Computed values

Crystal	Theory	Crystallographic density Dx [g/cm³]	Decomposition energy ΔEd (compound minus competing phases) [meV/atom]	Cohesive energy [eV atom⁻¹]	Density of states at the Fermi level [per eV per atom]
antiperovskite Ti₃TlN	r²SCAN	8.07	37	5.04	0.42